Simulation summary

monoclinic AsN (space group C2/m); r²SCAN+rVV10; average Bader volume of As 28.1 Å³; average Bader volume of N 18.7 Å³
Zr2CrCoIr2Al2 (space group P-4m2); r²SCAN; plasma frequency 1.85 eV; √⟨v_F²⟩ 2.64 ×10⁵ m/s; resistivity–mean free path product (ρλ) 41.7 ×10⁻¹⁶ Ω m²; ω_p,min 0.98 eV; maximum plasma frequency 2.89 eV; electrical resistivity times electron mean free path (ρ·λ) for transport along the best axis 18.6 ×10⁻¹⁶ Ω m²
monoclinic Ti5Nb2 (space group C2/c); r²SCAN; spectral extent of optical hyperbolicity 0.00 eV; interband ε_2 averaged over 800–2500 nm 51
rhombohedral FeCo6Pt12 (space group R-3); r²SCAN; E_f -0.14 eV per atom
C22H16N2O14 (space group P-1); r²SCAN+rVV10; electron occupation of the 2p subshell per carbon atom 2.5; band center ε_2p − E_VBM of occupied C states -4.96 eV; electron occupation of the 1s subshell per hydrogen atom 0.6; band center ε_1s − E_VBM of occupied H states -6.41 eV; electron occupation of the 2p subshell per oxygen atom 4.7; band center ε_2p − E_VBM of occupied O states -3.41 eV
tetragonal Y5Rh2Ag (space group I4/mcm); r²SCAN; worst-axis resistivity scaling figure of merit ρ_0 × λ 31.6 ×10⁻¹⁶ Ω m²
orthorhombic Mg5Pd6As (space group Cmmm); r²SCAN; electron occupation of the 4d subshell per palladium atom 9.6; occupied Pd 4d band centre relative to E_F -3.24 eV; electron occupation of the 4s subshell per arsenic atom 1.7; occupied As 4s band centre relative to E_F -11.47 eV; electron occupation of the 4p subshell per arsenic atom 3.9; occupied As 4p band centre relative to E_F -4.27 eV
cubic BaPdGa (space group P213); r²SCAN; C11 60.6 GPa; C12 43.4 GPa; C44 10.2 GPa